Simulation summary

compound & system & theory & remark & result \\
\hline
oxygen vacancy in amorphous InGaZnO₄ & 168-atom sample no. 7 & HISS & a learned potential made the glass; not checked against measurements; corrected for the glass's own relaxation & Em (long-range, from the deepest site), q = +2 1.75 eV \\
interstitial H in amorphous In-Ga-Zn-O with an In:Ga:Zn atomic ratio of 1:2:1 & 171-atom sample no. 7 & r²SCAN & a learned potential made the glass; the activation energy is too high, to judge by measurements & Em (long-range, from the deepest site), q = +1 1.26 eV \\
interstitial H in amorphous In-Sn-Zn-O with an In:Sn:Zn atomic ratio of 3:1:2 & 145-atom sample no. 1 & HSE & a learned potential made the glass; the activation energy is too high, to judge by measurements & Em (long-range, from the deepest site), q = +1 1.25 eV \\
interstitial H in amorphous In-Ga-Zn oxide (In:Ga:Zn = 1:3:6) & 154-atom sample no. 1 & DD-PBE0 & a learned potential made the glass; the activation energy is too high, to judge by measurements & Em (long-range, from the deepest site), q = +1 1.39 eV \\
oxygen vacancy in amorphous In–Ga–Zn–O (In:Ga:Zn = 4:1:1) & 174-atom sample no. 1 & HSE06 (relaxed in HSE06) & a learned potential made the glass; not checked against measurements & Em (long-range, from the deepest site), q = +2 1.37 eV \\
an O vacancy in amorphous In-Zn oxide (In:Zn = 2:1) & 168-atom sample no. 2 & HSE06 (relaxed in HSE06) & a learned potential made the glass; not checked against measurements & Em (long-range, from the deepest site), q = +2 1.11 eV \\
hydrogen interstitial defect in a-In-Zn-O, In/Zn = 1/3 & 153-atom sample no. 3 & r²SCAN & a learned potential made the glass; the activation energy is too high, to judge by measurements & Em (long-range, from the deepest site), q = +1 1.45 eV \\
hydrogen interstitial defect in a-In-Ga-O, In/Ga = 1/5 & mean over samples & r²SCAN & a learned potential made the glass; the activation energy is too high, to judge by measurements & Em (long-range, from the deepest site), q = +1 1.43 eV \\
interstitial H in amorphous In-Ga-Zn-O with an In:Ga:Zn atomic ratio of 2:2:1 & 168-atom sample no. 1 & r²SCAN & a learned potential made the glass; the activation energy is too high, to judge by measurements & Em (long-range, from the deepest site), q = +1 1.34 eV \\
an O vacancy in amorphous Ga-Zn oxide (Ga:Zn = 1:1) & 162-atom sample no. 6 & HSE06 (relaxed in HSE06) & a learned potential made the glass; not checked against measurements & Em (long-range, from the deepest site), q = +2 1.63 eV \\
interstitial H in amorphous In-Ga-Zn-O with an In:Ga:Zn atomic ratio of 2:3:1 & mean over samples & r²SCAN & a learned potential made the glass; the activation energy is too high, to judge by measurements & Em (long-range, from the deepest site), q = +1 1.40 eV \\
O-site vacancy in 5:1 Ga:Zn amorphous oxide (cation atomic ratio) & 174-atom sample no. 1 & HSE06 (relaxed in HSE06) & a learned potential made the glass; not checked against measurements; corrected for the glass's own relaxation; a lower path may be missing & Em (long-range, from the deepest site), q = +2 1.96 eV \\